{"compound": "Fe3RhCo2", "space_group": "P4/mmm", "method": "PBEsol", "enthalpy of formation [eV atom⁻¹]": 0.00}
{"compound": "triclinic RbCdInIBr5", "space_group": "P1", "method": "PBEsol", "Debye temperature from elastic constants [K]": 102.0}
{"compound": "orthorhombic CdHg2S3", "space_group": "Cmc2_1", "system": "(100) facet, film thickness 6.2 Å", "method": "HSE06", "surface formation energy [J/m2]": 0.19}
{"compound": "cubic Fe", "space_group": "Fm-3m", "method": "AM05", "remark": "doubtful", "density of electronic states g(E) within roughly 0.4 eV on either side of the Fermi level [states/eV per atom]": 1.659}
{"compound": "monoclinic LaCoC2", "space_group": "Cc", "system": "(010) facet, film thickness 5.4 Å", "method": "PBEsol", "ionisation energy [eV]": 2.98}
{"compound": "monoclinic InGa3TeSe3", "space_group": "Cm", "system": "nanosheet, 2 layers thick", "method": "HSE06+D3", "computed smallest direct gap [eV]": 1.709}
{"compound": "monoclinic K4NaLiP2", "space_group": "C2/m", "method": "PET-OMat-S+D3(BJ) (machine-learned potential)", "Debye temperature from elastic constants [K]": 231.9}
{"compound": "orthorhombic Ta5Nb4", "space_group": "Fmmm", "method": "PBEsol", "density of electronic states g(E) within roughly 0.4 eV on either side of the Fermi level [states/eV per atom]": 1.347}
{"compound": "chalcopyrite AgGaSe2", "system": "Re at the Ga position (ReGa), 1-in-8 replacement", "method": "PBEsol", "substitutional energy [eV]": 3.56}
{"compound": "monoclinic ZrIr", "space_group": "P2_1/m", "system": "neutral Ir on the Zr site (IrZr) (14-fold site), cell size N_atoms = 32", "method": "HISS", "density of electronic states g(E) within roughly 0.4 eV on either side of the Fermi level [states/eV per atom]": 0.392}
{"compound": "monoclinic TiWSi4", "space_group": "C2/m", "system": "(100) facet, film thickness 13.6 Å", "method": "LDA", "remark": "doubtful: it includes the strain energy of another functional's geometry", "surface formation energy [J/m2]": 1.44}
{"compound": "monoclinic BaAs3", "space_group": "C2/m", "method": "HSE06", "computed electronic band gap [eV]": 0.98}
{"compound": "monoclinic CaWO4", "space_group": "C2/c", "system": "neutral W self-interstitial (W_i), cell size N_atoms = 24", "method": "GW (G₀W₀@r2SCAN)", "computed gap between the highest occupied and lowest unoccupied levels [eV]": 2.497}
{"compound": "monoclinic Zr2In", "space_group": "C2/m", "system": "(001) facet, film thickness 6.9 Å", "method": "r2SCAN+rVV10", "computed electronic band gap [eV]": 0.00}
{"compound": "orthorhombic SnGeO4", "space_group": "Pmmm", "system": "(100) facet, film thickness 7.6 Å", "method": "HSE06", "computed electronic band gap [eV]": 2.10}
{"compound": "orthorhombic Ag3TeSe4", "space_group": "Pmn2_1", "system": "(110) facet, film thickness 11.0 Å", "method": "PBEsol", "surface formation energy [J/m2]": 0.12}